Simulation summary

Fm-3m Pt(110) on F-43m AlAs(110); r2SCAN+rVV10 with HSE06 band edges (remark: this method failed a lab check: a barrier's change between two metals on one substrate); n-SBH 0.81 eV; p-SBH 1.17 eV; vs experiment: Pt on AlAs: Schottky barrier for electrons = 1 eV (300 K, n-type, highest reported value)
H-terminated diamond(001)/Mo3Ge interface; r2SCAN meta-GGA; γ_int 2.26 J/m^2